HSE12s predicts that MoRuAg (I4mm, No. 107) has an elastic Debye temperature of 361.8 K. vdW-DF3-opt2 predicts that BaPdTe₂O₆ (C2/c, No. 15) (remark: doubtful) has an electron effective mass of 3.96 electron masses.